First-principles data

MACE-MPA-0 (machine-learned potential) predicts that Pb3Zn2SeSTe3 [Cm, No. 8] has a cell volume per atom of 33.3 Å3/atom. AM05 gives Sc4MgAg [P4/mmm] a cell volume per atom of 22.3 Å3/atom. WC+SOC predicts that WRh2Al [P4/mmm] has a computed energy gap of 0.00 eV. DFT (LDA) gives Mg6TiO8 [Fm-3m] a lowest optical-branch frequency at the BZ center (negative for an imaginary mode) of 197.7 cm⁻¹, a direction-averaged optical dielectric constant of 3.553, a mean long-wavelength refractive index of 1.885 and an optical birefringence (extraordinary minus ordinary) of 0.000. DFT-r2SCAN gives Ti5Pd [Cmmm, No. 65] a lowest optical-branch frequency at the BZ center (negative for an imaginary mode) of 67.74 cm⁻¹. DFT-PBEsol predicts that Pb4SnSe2Te3 [R3m] (-1.5% biaxial strain in the (0001) plane) has a computed energy gap of 0.00 eV. SCAN+rVV10 gives SrCaPt2Cd [Imm2, No. 44] a cell volume per atom of 23.0 Å3/atom. r²SCAN+SOC gives Ba3SrPb2S8 [C2, No. 5] a ΔH_f of -1.50 eV atom⁻¹. DFT-PBEsol gives V2FePd5 [I4/mmm] (on the lattice of Co2FePd5) (remark: without LO-TO splitting) a highest optical phonon frequency at Γ of 285 cm⁻¹. optB88-vdW gives beta-strontium bromide a lowest optical-branch frequency at the BZ center (negative for an imaginary mode) of 111.3 cm⁻¹. DFT-HSE06 gives CrNb2CN2 [Immm] (+3% biaxial strain in the (010) plane) a net spin moment of 0.00 Bohr magnetons per atom. DFT-PBEsol gives BeCu2GeSe4 [I-42m] an electronic density of states near the Fermi level (within about 0.2 eV) of 0.105 states/eV per atom, a Hill shear modulus of 32.35 GPa, an E_VRH of 84.52 GPa, a c11 of 98.53 GPa, a c12 of 57.01 GPa and a c13 of 59.84 GPa. rVV10 predicts that BiSb3S6 [Cm, No. 8] has a mass per unit volume of 4.813 g/cm^3, a nearest-neighbor distance averaged over all atoms of 2.663 Å, a lattice parameter along the a axis of 20.12 Å, a lattice constant b of 3.975 Å, a c of 7.055 Å and a conventional unit-cell parameter β of 110.4 °. DFT-HSE06 gives CaYCuAg [F-43m, No. 216] (same cell size and shape as CaYAuAg) a computed energy gap of 0.00 eV. DFT-HSE06 predicts that Cu8Al [I4/mmm, No. 139] has a ΔH_f of -0.08 eV atom⁻¹. DFT-HSE06 gives HgCd2S2Se [R3m, No. 160] (same cell size and shape as HgMg2S2Se) a computed minimum direct band gap of 1.101 eV. PET-MAD-S 1.6 (machine-learned potential) predicts that NbRuBi [F-43m] has a longitudinal acoustic velocity (polycrystalline average) of 4.619 km s⁻¹, an aggregate shear-wave velocity V_S of 2.132 km s⁻¹ and a θ_D^el of 261.3 K. r²SCAN+SOC predicts that iridium monosilicide [P4/nmm, No. 129] has a computed energy gap of 0.00 eV. SCAN gives LiYS2 [I4_1/amd, No. 141] a computed energy gap of 2.44 eV. DFT-PBEsol gives cubic perovskite calcium tin oxide (remark: without LO-TO splitting) a highest optical phonon frequency at Γ of 741 cm⁻¹. DFT-PBEsol predicts that GaAl2N3 [P4/nmm, No. 129] (-2.4% isotropic strain within the (110) plane) (remark: without LO-TO splitting) has a highest optical phonon frequency at Γ of 844 cm⁻¹. r²SCAN+D3(BJ)-ATM gives Zn2SnSe4 [I-4, No. 82] a computed energy gap of 1.26 eV. DFT-PBEsol predicts that FeCo2Pd [P4mm, No. 99] has a c12 of 85.18 GPa, a c13 of 182.6 GPa, a c33 of 289.2 GPa, a c44 of 123.8 GPa, a highest spin moment of any atom of 2.769 Bohr magnetons and a ν (Hill average) of 0.311. PBEsol+D3(BJ) predicts that K3Lu3Se2S4 [C2/m, No. 12] has a harmonic mean of the directional hole effective masses of 0.456 m₀.